Task: estimate the DD-PBE0 on HSE06 geometries result for v_{Al}–C_{Al} in corundum (alumina) (+2 charge state, S = 2, near-C1 symmetry) (remark: the ground state is unsure).
Answer: total spin population on the Al atoms -0.07 electrons, total spin population on the C atoms 0.00 electrons and total spin population on the O atoms 4.07 electrons